Simulation summary

rVV10 predicts that a 2D sheet of Mo<sub>4</sub>S<sub>5</sub>Se<sub>2</sub>Te (Pm, #6) (3L) has a computed smallest valence-to-conduction band gap at the same k-point of 0.490 eV.
GW (G0W0 from PBEsol) predicts that RbAgH<sub>2</sub>Br<sub>4</sub> (I222, #23) has a computed smallest valence-to-conduction band gap at the same k-point of 4.898 eV.